Computed values

According to HSE06, rock-salt NaI has a calculated direct gap Eg^dir of 4.78 eV. Measurements on NaI (Fm-3m) find a band gap of 5.9 eV (rock salt, mostly low-temperature values).

According to r²SCAN+U, Tl₂PaUO₆ (space group Fm3̄m, no. 225) has a calculated direct gap Eg^dir of 2.46 eV.

According to r2SCAN, LaMnGa (space group P-62m) (remark: the magnetic order is undecided) has a magnetization M of 0.00 μ_B/atom.

According to r2SCAN, Na₆MgO₄ (space group P6₃mc, no. 186) has an E_f of -1.64 eV per atom.

According to r²SCAN+U+rVV10, Sr3Fe2O5Br2 (space group I4/mmm) has an E_f of -2.46 eV per atom.

At the r²SCAN+U+rVV10 level, MnBr₂ (space group P3̄1m, no. 162) shows a largest local moment of 4.54 Bohr magnetons, a magnetisation μ0M of 0.25 T and an energy of the lowest non-ferromagnetic order relative to the ferromagnetic state of -30 meV per magnetic atom. In the lab, MnBr2 (CdI2 type, P-3m1) shows an ordered moment of 5 μB (for Mn).

According to r2SCAN, Ba₂LaSc₂NbO₉ (space group P321, no. 150) (no spin) has a ρ of 5.95 g/cm3 and a cohesive energy (E_coh) of 6.73 eV per atom.

At the r2SCAN level, Mn3Fe3BAs2 (space group P-62m) shows a magnetization M of 1.67 μ_B/atom.